Computed values

When a C atom (bonded to 3 H and 2 Al) of intact adsorbed Al2Me6 on silanol-terminated SiO2 (α-cristobalite, (101) face) with 4.9 single ≡Si–OH sites per nm² (adsorbed at a surface density of 0.61 × 10¹⁴ per cm²) is calculated with HSE06 ΔSCF on r2SCAN+rVV10 geometries (remark: not checked against measurements; partly dissociated, with a bond stretched by over 18%), the core-level C 1s binding-energy shift (relative to C bonded to 3 H and 2 Al in gaseous Al2Me6) is -0.80 eV.
When a C atom (in C2H5N; bonded to 2 H and N, and to Ru of the surface) of the adsorbed product of the step NMe2* → MeN=CH2* + H* (earlier: NMe2 is adsorbed alone) on bare Ru(0001) slab (adsorbed at a surface density of 0.99 × 10¹⁴ per cm²) is calculated with RPBE ΔSCF on r2SCAN+rVV10 geometries (remark: not checked against measurements; the product may have lower forms), the core-level C 1s binding-energy shift (relative to C bonded to 3 H and N in gaseous HNMe2, after adding the adsorbate-free surface's work function) is -2.61 eV.